First-principles data

Calculations on Ta2ReAu3 (P4/nmm) with r²SCAN yield a density of 18.66 g/cm³, an atomisation energy per atom of 5.75 eV atom⁻¹ and a total DOS at the Fermi energy of 0.439 per eV per atom.
With r²SCAN, we obtain for MnCrNbO6 (P312) a density of 5.37 g/cm³ and an atomisation energy per atom of 5.74 eV atom⁻¹.
Calculations on ThTiO4 (I41/a) with r²SCAN yield a density of 7.27 g/cm³, an E_compound − E_competing phases of 17 meV/atom and an atomisation energy per atom of 7.41 eV atom⁻¹.
With r²SCAN, we obtain for Hf4TeS (P-3m1, trigonal) (treated as non-magnetic) a density of 11.38 g/cm³, an atomisation energy per atom of 5.96 eV atom⁻¹ and a total DOS at the Fermi energy of 0.332 per eV per atom.
With r²SCAN+rVV10, we obtain for AsPO4 (R3, rhombohedral) a density of 3.44 g/cm³, an E_compound − E_competing phases of 59 meV/atom and an atomisation energy per atom of 4.83 eV atom⁻¹.
With r²SCAN, we obtain for Tb2MgNi6Al9 (P6/mmm, hexagonal) a density of 5.64 g/cm³, an E_compound − E_competing phases of -7 meV/atom and a total DOS at the Fermi energy of 0.37 per eV per atom.
Calculations on GeSe (P213, cubic) with r²SCAN+rVV10 yield a density of 5.34 g/cm³ and an atomisation energy per atom of 3.56 eV atom⁻¹. When GeSe (Pnma) is measured, the density is 5.6 g/cm³ and the cohesive energy is 642 kJ/mol (heats of formation).
With r²SCAN+rVV10, we obtain for RbBiO2 (Pbcm, orthorhombic) a density of 6.21 g/cm³, an E_compound − E_competing phases of 64 meV/atom and an atomisation energy per atom of 3.72 eV atom⁻¹.
With r²SCAN, we obtain for CsNbB2O6 (Pmn21, orthorhombic) a density of 3.86 g/cm³, an E_compound − E_competing phases of -12 meV/atom and an atomisation energy per atom of 6.37 eV atom⁻¹.
Calculations on TmLuO3 (R-3, rhombohedral) with HSE06+D3 yield a density of 9.72 g/cm³ and an E_compound − E_competing phases of 43 meV/atom.
Calculations on Sc2Mg6N (P-31m) with r²SCAN yield a density of 2.25 g/cm³, an E_compound − E_competing phases of 20 meV/atom, an atomisation energy per atom of 3.05 eV atom⁻¹ and a total DOS at the Fermi energy of 0.52 per eV per atom.
With r²SCAN+rVV10, we obtain for Be6PdPtTe8 (Pmm2, orthorhombic) a density of 6.12 g/cm³, an E_compound − E_competing phases of 63 meV/atom and an atomisation energy per atom of 3.77 eV atom⁻¹.